Within PBEsol, ZrO2 (polar orthorhombic Pca2₁) doped with Cd on 3.12% of the cation sublattice and charge-balanced by vacancies on 1.56% of O sites (stress-free cell, one SQS of composition Zr31CdO63, uniform +P to -P reversal, polar ↔ spacer layers) (remark: the same calculation in r2SCAN+rVV10 missed its lab check; real films switch at far lower fields) is found to have an intrinsic switching field from the maximum slope of the energy path, forward of 8.7 MV/cm and an ideal coercive field from the steepest point of the switching energy profile, backward of 7.7 MV/cm.
La,Sc-codoped polar orthorhombic (Pca2_1) Hf0.5Zr0.5O2 with La on 3.12% and Sc on 3.12% of the cation sites and compensating vacancies on 1.56% of the O sites (fully relaxed, one Hf15Zr15LaScO63 SQS, uniform shift-across (SA) switching path through Pbcm, O passing through the cation planes) was studied in r²SCAN (remark: the same calculation in r2SCAN+rVV10 missed its lab check; real films switch at far lower fields), where its intrinsic switching field from the maximum slope of the energy path, forward equals 16.9 MV/cm and its ideal coercive field from the steepest point of the switching energy profile, backward equals 17.0 MV/cm.
Within LDA, wurtzite AlN with In on 33.3% of the cation sites ((0001) film at 0% biaxial strain, one quasi-random Al32In16N48 cell, uniform polarization reversal through the layered hexagonal structure) (remark: the same calculation in r2SCAN+rVV10 missed its lab check; real films switch at far lower fields) is found to have an intrinsic switching field from the maximum slope of the energy path, forward of 41.0 MV/cm and an ideal coercive field from the steepest point of the switching energy profile, backward of 41.3 MV/cm.
Pca2₁ ZrO2 (0% biaxially strained (001) film, homogeneous polarization reversal by polar/spacer layer interchange) was studied in r²SCAN (remark: the same calculation in r2SCAN+rVV10 missed its lab check; real films switch at far lower fields), where its intrinsic switching field from the maximum slope of the energy path, forward equals 10.2 MV/cm and its ideal coercive field from the steepest point of the switching energy profile, backward equals 10.6 MV/cm.
Hf0.5Zr0.5O2 (polar orthorhombic Pca2₁) doped with Sc on 6.25% of the cation sublattice and charge-balanced by vacancies on 1.56% of O sites (Hf15Zr15Sc2O63 SQS (one configuration), (001) film strained biaxially by 0%, collective polarization reversal, anions crossing the cation planes, Pbcm-mediated) was studied in LDA (remark: the same calculation in r2SCAN+rVV10 missed its lab check; real films switch at far lower fields), where its intrinsic switching field from the maximum slope of the energy path, forward equals 18.2 MV/cm and its ideal coercive field from the steepest point of the switching energy profile, backward equals 17.7 MV/cm.
polar orthorhombic (Pca21) ZrO2 with Ti on 6.25% of the cation sites ((001) film at 0% biaxial strain, one quasi-random Zr30Ti2O64 cell, uniform polarization reversal with the polar and spacer layers swapping roles) was studied in LDA (remark: the same calculation in r2SCAN+rVV10 missed its lab check; real films switch at far lower fields), where its intrinsic switching field from the maximum slope of the energy path, forward equals 10.2 MV/cm and its ideal coercive field from the steepest point of the switching energy profile, backward equals 10.2 MV/cm.
Within LDA, wurtzite Al0.83Sc0.17N with Gd on 4.17% of the cation sites (stress-free, one quasi-random Al38Sc8Gd2N48 cell, uniform polarization reversal through the layered hexagonal structure) (remark: the same calculation in r2SCAN+rVV10 missed its lab check; real films switch at far lower fields) is found to have an intrinsic switching field from the maximum slope of the energy path, forward of 17.9 MV/cm and an ideal coercive field from the steepest point of the switching energy profile, backward of 17.9 MV/cm.
ZrO2:(Y,Ta) in the polar Pca2₁ phase, on 6.25% and 6.25% of cation sites respectively (Zr28Y2Ta2O64 SQS (one configuration), (001) film strained biaxially by 0%, collective polarization reversal, anions crossing the cation planes, Pbcm-mediated) was studied in r2SCAN+rVV10 (remark: this method missed its lab check; real films switch at far lower fields), where its intrinsic switching field from the maximum slope of the energy path, forward equals 14.0 MV/cm and its ideal coercive field from the steepest point of the switching energy profile, backward equals 14.2 MV/cm.
Within PBEsol, polar orthorhombic (Pca21) Hf0.5Zr0.5O2 with Ga on 6.25% of the cation sites and compensating vacancies on 1.56% of the O sites ((111) film at +2% biaxial strain, one quasi-random Hf15Zr15Ga2O63 cell, uniform polarization reversal with oxygen crossing the cation planes, through Pbcm) (remark: the same calculation in r2SCAN+rVV10 missed its lab check; real films switch at far lower fields) is found to have an intrinsic switching field from the maximum slope of the energy path, forward of 16.1 MV/cm and an ideal coercive field from the steepest point of the switching energy profile, backward of 16.0 MV/cm.
Within r²SCAN, polar orthorhombic (Pca21) Hf0.5Zr0.5O2 with Y on 3.12% of the cation sites, Sc on 3.12% of the cation sites and compensating vacancies on 1.56% of the O sites (stress-free, one quasi-random Hf15Zr15YScO63 cell, uniform polarization reversal through the tetragonal structure) (remark: the same calculation in r2SCAN+rVV10 missed its lab check; real films switch at far lower fields) is found to have an intrinsic switching field from the maximum slope of the energy path, forward of 11.4 MV/cm and an ideal coercive field from the steepest point of the switching energy profile, backward of 10.2 MV/cm.
Within LDA, Mo-doped polar orthorhombic (Pca2_1) HfO2 with Mo on 6.25% of the cation sites and compensating vacancies on 3.12% of the cation sites (stress-free cell, one SQS of composition Hf29Mo2O64, uniform +P to -P reversal, polar ↔ spacer layers) (remark: the same calculation in r2SCAN+rVV10 missed its lab check; another path to the same state is lower; real films switch at far lower fields) is found to have an intrinsic switching field from the maximum slope of the energy path, forward of 18.2 MV/cm and an ideal coercive field from the steepest point of the switching energy profile, backward of 17.8 MV/cm.
w-Ga0.75Sc0.25N:B with B at 12.5% of cation sites (cell relaxed to zero stress, single Ga30Sc12B6N48 SQS, all units switched together via the layered hexagonal phase) was studied in r²SCAN (remark: the same calculation in r2SCAN+rVV10 missed its lab check; real films switch at far lower fields), where its intrinsic switching field from the maximum slope of the energy path, forward equals 26.6 MV/cm and its ideal coercive field from the steepest point of the switching energy profile, backward equals 28.1 MV/cm.
Within PBEsol, Gd,Ge-codoped polar orthorhombic (Pca2_1) ZrO2 with Gd on 6.25% and Ge on 3.12% of the cation sites and compensating vacancies on 1.56% of the O sites (stress-free cell, one SQS of composition Zr29Gd2GeO63, uniform +P to -P reversal, polar ↔ spacer layers) (remark: the same calculation in r2SCAN+rVV10 missed its lab check; real films switch at far lower fields) is found to have an intrinsic switching field from the maximum slope of the energy path, forward of 8.8 MV/cm and an ideal coercive field from the steepest point of the switching energy profile, backward of 6.1 MV/cm.
wurtzite ZnO with Sr on 4.17% of the cation sites (stress-free, one quasi-random Zn46Sr2O48 cell, uniform polarization reversal through the layered hexagonal structure) was studied in r²SCAN (remark: the same calculation in r2SCAN+rVV10 missed its lab check; real films switch at far lower fields), where its intrinsic switching field from the maximum slope of the energy path, forward equals 19.6 MV/cm and its ideal coercive field from the steepest point of the switching energy profile, backward equals 19.5 MV/cm.
Within r2SCAN+rVV10, ZrO2 (polar orthorhombic Pca2₁) doped with Pb on 3.12% of the cation sublattice and charge-balanced by vacancies on 1.56% of O sites (unstressed, one Zr31PbO63 SQS, uniform polarization inversion, polar → tetragonal → reversed polar) (remark: this method missed its lab check; real films switch at far lower fields) is found to have an intrinsic switching field from the maximum slope of the energy path, forward of 9.4 MV/cm and an ideal coercive field from the steepest point of the switching energy profile, backward of 3.1 MV/cm.
Pca2₁ Hf0.5Zr0.5O2 with 6.25% Ce on the cation sites (Hf15Zr15Ce2O64 SQS (one configuration), (001) film strained biaxially by +1%, collective polarization reversal, anions crossing the cation planes, Pbcm-mediated) was studied in PBEsol (remark: the same calculation in r2SCAN+rVV10 missed its lab check; real films switch at far lower fields), where its intrinsic switching field from the maximum slope of the energy path, forward equals 15.4 MV/cm and its ideal coercive field from the steepest point of the switching energy profile, backward equals 15.4 MV/cm.
Within r2SCAN+rVV10, Hf0.5Zr0.5O2:(In,Ta) in the polar Pca2₁ phase, on 6.25% and 6.25% of cation sites respectively (stress-free cell, one SQS of composition Hf14Zr14In2Ta2O64, uniform +P to -P reversal, polar ↔ spacer layers) (remark: this method missed its lab check; another path to the same state is lower; real films switch at far lower fields) is found to have an intrinsic switching field from the maximum slope of the energy path, forward of 14.1 MV/cm and an ideal coercive field from the steepest point of the switching energy profile, backward of 14.6 MV/cm.
HfO2 (polar orthorhombic Pca2₁) doped with Al on 6.25% of the cation sublattice and charge-balanced by vacancies on 1.56% of O sites (Hf30Al2O63 SQS (one configuration), (111) film strained biaxially by 0%, collective polarization reversal, anions crossing the cation planes, Pbcm-mediated) was studied in r2SCAN+rVV10 (remark: this method missed its lab check; real films switch at far lower fields), where its intrinsic switching field from the maximum slope of the energy path, forward equals 19.1 MV/cm and its ideal coercive field from the steepest point of the switching energy profile, backward equals 16.8 MV/cm.
Within PBEsol, cation–anion codoped Pca2₁ Hf0.5Zr0.5O2 (Ta on 3.12% of cation sites, N on 1.56% of anion sites) (stress-free cell, one SQS of composition Zr16Hf15TaO63N, uniform +P to -P reversal, polar ↔ spacer layers) (remark: the same calculation in r2SCAN+rVV10 missed its lab check; another path to the same state is lower; real films switch at far lower fields) is found to have an intrinsic switching field from the maximum slope of the energy path, forward of 15.6 MV/cm and an ideal coercive field from the steepest point of the switching energy profile, backward of 15.0 MV/cm.
Within r2SCAN+rVV10, GaN in the wurtzite structure ((0001) layer under equibiaxial strain of 0%, domain-wall-free polarity inversion through the h-BN-like layered structure) (remark: this method missed its lab check; real films switch at far lower fields) is found to have an intrinsic switching field from the maximum slope of the energy path, forward of 47.4 MV/cm and an ideal coercive field from the steepest point of the switching energy profile, backward of 47.4 MV/cm.
w-AlN:Nd with Nd at 16.7% of cation sites (cell relaxed to zero stress, single Al40Nd8N48 SQS, all units switched together via the layered hexagonal phase) was studied in PBEsol (remark: the same calculation in r2SCAN+rVV10 missed its lab check; real films switch at far lower fields), where its intrinsic switching field from the maximum slope of the energy path, forward equals 31.5 MV/cm and its ideal coercive field from the steepest point of the switching energy profile, backward equals 28.2 MV/cm.
Pca2₁ ZrO2 with 6.25% Ce on the cation sites ((001) epitaxial film, biaxial strain of -2%, alloy modelled by one Zr30Ce2O64 SQS, spatially uniform switching where the spacer layers turn polar and the polar layers turn into spacers) was studied in r2SCAN+rVV10 (remark: this method missed its lab check; real films switch at far lower fields), where its intrinsic switching field from the maximum slope of the energy path, forward equals 9.1 MV/cm and its ideal coercive field from the steepest point of the switching energy profile, backward equals 9.1 MV/cm.
HfO2:(Al,Nb) in the polar Pca2₁ phase, on 12.5% and 12.5% of cation sites respectively (unstressed, one Hf24Al4Nb4O64 SQS, uniform polarization inversion, polar → tetragonal → reversed polar) was studied in LDA (remark: the same calculation in r2SCAN+rVV10 missed its lab check; the tetragonal structure is distorted; real films switch at far lower fields), where its intrinsic switching field from the maximum slope of the energy path, forward equals 22.3 MV/cm and its ideal coercive field from the steepest point of the switching energy profile, backward equals 11.4 MV/cm.
Mo-doped polar orthorhombic (Pca2_1) Hf0.5Zr0.5O2 with Mo on 12.5% of the cation sites and compensating vacancies on 6.25% of the cation sites (unstressed, one Zr14Hf12Mo4O64 SQS, uniform polarization inversion, polar → tetragonal → reversed polar) was studied in LDA (remark: the same calculation in r2SCAN+rVV10 missed its lab check; the tetragonal structure is distorted; real films switch at far lower fields), where its intrinsic switching field from the maximum slope of the energy path, forward equals 22.1 MV/cm and its ideal coercive field from the steepest point of the switching energy profile, backward equals 15.5 MV/cm.